Simulation summary

According to r2SCAN+rVV10, Rb2TlGe2Cl7 [C2/m, No. 12] has a nearest neighbours (Ge–Cl) of 2.42 Å, a nearest neighbours (Rb–Cl) of 3.21 Å and a nearest neighbours (Tl–Cl) of 3.59 Å.

At the r2SCAN meta-GGA level, HfCo4Al [F-43m, No. 216] shows a nearest neighbours (Co–Co) of 2.38 Å, a nearest neighbours (Co–Al) of 2.80 Å and a nearest neighbours (Hf–Co) of 2.80 Å.

At the r2SCAN+rVV10 level, Ba2YNpS6 [P21/c, No. 14] shows a nearest neighbours (Np–S) of 2.59 Å, a nearest neighbours (Y–S) of 2.69 Å and a nearest neighbours (Ba–S) of 3.15 Å.

According to r2SCAN meta-GGA, CsRbSeF6 [P3m1, No. 156] has a nearest neighbours (Se–F) of 1.87 Å, a nearest neighbours (Rb–F) of 2.97 Å and a nearest neighbours (Cs–F) of 3.12 Å.

According to r2SCAN meta-GGA, Sr3Ni2Ir7 [R-3m, No. 166] has a nearest neighbours (Ni–Ir) of 2.50 Å, a nearest neighbours (Ir–Ir) of 2.66 Å, a nearest neighbours (Sr–Ni) of 3.09 Å and a nearest neighbours (Sr–Ir) of 3.14 Å.

At the r2SCAN+rVV10 level, C13H13OP [Pc, No. 7] shows a nearest neighbours (C–H) of 1.08 Å, a nearest neighbours (C–C) of 1.39 Å, a nearest neighbours (H–P) of 1.42 Å and a nearest neighbours (P–O) of 1.50 Å.

According to r2SCAN meta-GGA, Fe5CoSi2 [P-4m2] has a nearest neighbours (Co–Si) of 2.40 Å, a nearest neighbours (Fe–Si) of 2.40 Å and a nearest neighbours (Fe–Fe) of 2.43 Å.

At the r2SCAN meta-GGA level, RbKTeO3 [P321] shows a nearest neighbours (Te–O) of 1.86 Å, a nearest neighbours (K–O) of 2.68 Å and a nearest neighbours (Rb–O) of 3.03 Å.